At the r²SCAN level, neutral Se_Te in Zn2Hg2Se3Te (#115) (32-atom supercell, referenced to the pure elements) shows an energy of formation of -0.27 eV.
According to WC, neutral Va_Cd (site 1 of 6) in ZnCd3S4 (#156) (48-atom supercell, referenced to the pure elements) (remark: doubtful: it includes the strain energy of another functional's geometry) has an energy of formation of 4.17 eV.
According to LDA, neutral Mg_Ta in Ir4TaMg3 (#123) (32-atom supercell, referenced to the pure elements) (remark: doubtful: it includes the strain energy of another functional's geometry) has an energy of formation of 2.01 eV.
According to r²SCAN, a neutral V-on-Zn antisite in VZn3Ga3 (R-3m) (28-atom cell, from the pure elements) (remark: doubtful) has an energy of formation of 0.69 eV.